DFT results

r²SCAN predicts that Ru2CoNi2Al5 in P4/mmm has a N(E) within ~0.4 eV of E_F of 0.428 states/eV per atom, a spin polarization near the Fermi level of 6.62 % and a largest atomic spin magnetic moment of 0.719 Bohr magnetons.